First-principles data

Task: estimate the HSE06 + one-dimensional multiphonon theory result for Re on Si's site in 4H-SiC (space group P63mc) (on the hexagonal site of Si, net spin 1 μB at charge 0 and 0 μB at charge -1) (remark: such values missed their lab check badly, and real capture can be far faster).
Answer: electron-capture cross section of the 0 charge state at 300 K, direct multiphonon process 6.1e-17 cm², electron-capture cross section of the 0 charge state at 150 K, direct multiphonon process 6.9e-17 cm², electron-capture cross section of the 0 charge state at 450 K, direct multiphonon process 6.4e-17 cm², nonradiative electron capture coefficient at 300 K, direct multiphonon emission, for a center initially in charge state 0 1.2e-09 cm³/s and activation energy of the electron capture cross-section near 300 K, charge state 0 0.00 eV

Task: estimate the transition-state theory on optB88-vdW//r²SCAN+rVV10 result for the reaction BuPO3H2 → C4H10O3P* + H* (by C-H scission; BuPO3H2 = butylphosphonic acid) on clean ruthenium (0001) surface (in-plane cell area 1.01 nm², pressure of the gas 10 Pa) (remark: r2SCAN+rVV10 missed its lab check on sticking probabilities; assumes that the H is carried off; crowded by its periodic images; with estimated vibrations).
Answer: log10 of the site-normalized net reaction rate in s⁻¹ at 150 °C, with competing channels neglected 4.0, log10 of the site-normalized net reaction rate in s⁻¹ at 250 °C, with competing channels neglected 4.3, log10 of the site-normalized net reaction rate in s⁻¹ at 350 °C, with competing channels neglected 4.2 and log10 of the site-normalized net reaction rate in s⁻¹ at 450 °C, with competing channels neglected 3.7

Task: estimate the DFT (PBEsol) result for vacancy-compensated Gd-doped Pca2₁ ZrO2, Gd on 6.25% of cation sites and vacancies on 1.56% of O sites ((111) film, +2% biaxial strain, Zr30Gd2O63 SQS cell, homogeneous polarization switching via the tetragonal phase) (remark: not checked against measurements; the tetragonal structure is distorted).
Answer: switching barrier Eb 16.9 meV per formula unit, relative energy of the reversed state (initial state = 0, dopants not redistributed) 7.7 meV per formula unit and half the switched polarization along c 42.8 μC/cm²

Task: estimate the ωB97M-V//ωB97X-D3(BJ) result for the gas-phase dissociative electron attachment e⁻ + IrCp(CO)(PH3) → Ir(CO)(PH3) + Cp⁻ (remark: not checked against measurements).
Answer: 0 K thermochemical limit for the reaction 2.04 eV

Q: What does transition-state theory on r²SCAN+rVV10 give for the reaction [S]* + Mo(CO)6 → [S]Mo(CO)5* + CO at a full inhibitor layer of benzenethiol (bound by PhSH → C6H5* + S* + ½ H2; 2.0 per nm²) on clean molybdenum (110) surface (in-plane cell area 1.54 nm², pressure of the gas 10 Pa) (remark: not checked against measurements; an unconfirmed saddle; with estimated vibrations)?
A: The Arrhenius activation energy of the surface reaction starting from the adsorbed state at 250 °C is 0.30 eV, the lg(A/s⁻¹) for the forward reaction of the adsorbed reactant, T = 250 °C is 9.0, the log10 k_fwd (k_fwd in s⁻¹, adsorbed reactant) at 250 °C is 6.1, the log10 of the back-reaction rate constant in s⁻¹ at 250 °C is 0.4 and the log10 of the reactive sticking probability at 250 °C is -6.5.

Task: estimate the HSE06 on r²SCAN geometries result for an O atom (bonded to 2 Ga and 1 Zn; 2.86 Å from the defect) at interstitial H (charge -1; as a hydroxyl; nearest metals Zn at 2.2 Å, Ga at 2.3 Å, Zn at 2.5 Å, Zn at 2.6 Å and Zn at 2.7 Å) in amorphous oxide of Ga and Zn in the atomic ratio 1:5 (remark: such values missed their lab check; a learned potential made the glass; metals trap two of the electrons, and in HSE06 such forms are almost never as stable as charge +1; includes a lasting rearrangement of the glass).
Answer: C_Q(¹⁷O) 5.02 MHz

Task: estimate the B2GP-PLYP-D3(BJ)//ωB97X-D3(BJ) result for the CO⁺ + SnCl2 + 2e⁻ fragmentation channel of gas-phase SnCl2(CO) under electron impact (remark: not checked against measurements).
Answer: 0 K thermochemical limit for the reaction 14.23 eV

Task: estimate the r²SCAN+rVV10 result for the reaction La-O + NH3 → La-NH2 + H-O of one molecule with one La-O bond in non-crystalline LaAlO3 (at one 2.59 Å bond picked as typical, with the attacked La bonded to 7 O, and the leaving O to 1 Al and 3 La at angles of 92°, 99° and 102° to the bond, with the molecule beside it, before it reacts) (remark: a learned potential made the glass; other bonds change too).
Answer: Bader atomic charge Q of the attacked lanthanum centre 2.18 e, leaving O Bader charge -1.50 e, Bader charge on the N atom of the molecule -1.38 e and Bader charge on the transferred H atom 0.40 e